| Compound | Symmetry | System | Functional | Remark | Result |
|---|---|---|---|---|---|
| amorphous phase of In-Ga-Zn-O with 4:2:3 cation stoichiometry | - | In atom (bonded to 6 O at 2.09 to 2.26 Å), melt-quench model no. 1, without defects | r²SCAN with semicore states | such values missed their lab check, which had only other elements; a learned potential made the glass | ¹¹⁵In quadrupole coupling C_Q (eQV_zz/h) -67 MHz |
| zinc-blende InAs | F-43m | Ge on As's site | DD-RSH-CAM | a further charge may be stable; this method missed its lab check | highest stable charge q 0.00 e; minimum stable charge state -1 e |